Calculated properties

Formula  Symmetry  Case  Functional  Remark  Surface energy γ [J/m^2]
NiCu3  P4/mmm  (110) surface, 7.1 Å film  HISS  doubtful: it includes the strain energy of another functional's geometry  1.6
tetragonal CaLaSe2 (001)  I4_1/amd  film 14.8 angstroms in thickness  r2SCAN+SOC  doubtful: it includes the strain energy of another functional's geometry  0.5
Ir3Zn7  C2/m  (100) surface, 6.7 Å film  BEEF-vdW  doubtful: it includes the strain energy of another functional's geometry  1.6
Mg2Ru2Sn  P4/mbm  (100) surface, 6.6 Å film  r²SCAN  -  1.5